Computed values

rev-vdW-DF2 gives the (100) surface of Ti3MoN2 (space group C2/m) (8.5 Å film) (remark: doubtful: it includes the strain energy of another functional's geometry) a surface energy σ of 1.94 J m⁻².

HISS gives a Ti-for-Zr substitution (Ti_Zr) in ZrPbK2Te4 (space group No. 10) (1 in 4) a calculated widest DOS gap near the Fermi level EF of 0.814 eV and a calculated E_LUMO − E_HOMO of 0.814 eV.